Calculated properties

Crystal & System & Functional & Remark & Initial state (IS) energy with the noninteracting neutral passivated defect and NH$_{3}$ gas molecule as the reference [eV] \\
\hline
As DB with one Al, one Ga and one In back bond near the Al$_{2}$O$_{3}$/As-terminated In$_{0.5}$Ga$_{0.5}$As(001) interface & 1.0 Å into the In0.5Ga0.5As from interface 2, the lower As-terminated (001) face of In0.5Ga0.5As against Al2O3, total charge 0, reaction: As-H + NH3 → As-NH2 + H2 & HISS & one path at one site in one model; an end point may not be fully relaxed; not checked against measurements & 0.18 \\